Computed values

r2SCAN meta-GGA predicts that Mg2ScTaO6 in R3, rhombohedral ((0001) plane strained biaxially by +0.75%) has a static dielectric constant κ of 19. r2SCAN meta-GGA gives BaCa3Se4 in Cmmm, orthorhombic a static dielectric constant κ of 13. In the lab, TeO2 (P41212) shows a static permittivity of 23.4 (single crystal, 298 K). DFT (PBEsol) gives TeO2 in Fdd2 a static dielectric constant κ of 19. DFT (PBEsol) predicts that NaIn2Br3 in Immm has a static dielectric constant κ of 19. DFT (PBEsol) gives Na2HPS4 in Cm, monoclinic a static dielectric constant κ of 7. r2SCAN meta-GGA predicts that SrCaW2O8 in I-4, tetragonal has a static dielectric constant κ of 10. r2SCAN meta-GGA gives LiF2H in P63/mmc (remark: doubtful: two programs disagree under PBEsol) a static dielectric constant κ of 11. r2SCAN meta-GGA gives MgCdZn2S4 in I-42m, tetragonal (ε_[110] = -0.75%, uniaxial) a static dielectric constant κ of 8. DFT (PBEsol) gives CaCdAsH in P63mc, hexagonal (fixed CaCdPH cell) a static dielectric constant κ of 15. DFT (PBEsol) predicts that BaBiSbO6 in P312 has a static dielectric constant κ of 11. DFT-LDA predicts that RbBrF2 in P63/mmc, hexagonal has a static dielectric constant κ of 5. DFT (PBEsol) gives SrSc2S2Se2 in Cccm, orthorhombic a static dielectric constant κ of 12. Measurements on ZrO2 (phase not stated) find a static permittivity of 25 (gate dielectric). r2SCAN meta-GGA predicts that ZrO2 in Pca21 (+0.5% biaxial strain in the (010) plane) has a static dielectric constant κ of 26. SOGGA11 gives AlInN2 in P-4m2 (remark: doubtful) a static dielectric constant κ of 11. DFT (PBEsol) predicts that Rb2ThAu2Te4 in C2/m, monoclinic (remark: doubtful) has a static dielectric constant κ of 13. DFT (PBEsol) predicts that NaLi2BiBr6 in R3, rhombohedral has a static dielectric constant κ of 11. r2SCAN+D3(BJ) gives Be6S5O in P31m (-0.8% biaxial strain in the (0001) plane) a static dielectric constant κ of 8. r2SCAN meta-GGA gives K2CaSnO4 in P2/m a static dielectric constant κ of 11. r2SCAN meta-GGA gives Na2BaSrAs2 in P-4m2, tetragonal (remark: doubtful) a static dielectric constant κ of 10. r2SCAN meta-GGA gives Ba2CdTeO6 in R-3 (+1.2% biaxial strain in the (0001) plane) a static dielectric constant κ of 18. r2SCAN meta-GGA gives Cu2Ga2SSe3 in C2, monoclinic (remark: doubtful) a static dielectric constant κ of 11. DFT (PBEsol) predicts that Ba2In2O5 in P4/mmm (remark: doubtful) has a static dielectric constant κ of 63. DFT (PBEsol) predicts that CsRbH2Br4 in I422 has a static dielectric constant κ of 8. r2SCAN meta-GGA predicts that Mg2SnSiN4 in I-42m (at 8 GPa) has a static dielectric constant κ of 8.